First-principles data

(312)-oriented orthorhombic AlCu₃Ho₃Si₂ surface [Cmc2₁, orthorhombic] / r2SCAN (remark: perhaps lowered by a distortion) / specific surface energy: 1.3 J/m²
(112)-oriented tetragonal BeFe₄WTiSi surface [I4₁md, tetragonal], spin polarisation off / r2SCAN (remark: may be polar) / specific surface energy: 3.7 J/m²
LiB3N [P21/c], (210) surface / r2SCAN / specific surface energy: 1.7 J/m²
(011̄2)-oriented rhombohedral In₂Zr₃Sc₃ surface [R3̄m, rhombohedral] / r2SCAN / specific surface energy: 1.4 J/m²